First-principles data

formula; method; work per unit area to separate the interface into two free surfaces [J/m^2]; smallest cross-interface atomic separation [Å]; interfacial dipole shift [eV]
Fm-3m Xe(110) on C2/c Lu2SiO5(10-1); r²SCAN+rVV10; 0.143; 3.48; -0.321
cubic ZnSe(110) on top of orthorhombic LaRhO₃(100), coincidence cell 2; r²SCAN+rVV10; 1.47; 2.04; 0.277
rhombohedral MgPSe₃(0001) on top of hexagonal MoTe₂(0001); r²SCAN+rVV10; 0.305; 3.97; -0.128
cubic HfO₂(110) on top of orthorhombic SiB₃(010); r²SCAN+rVV10; 1.51; 1.74; -2.13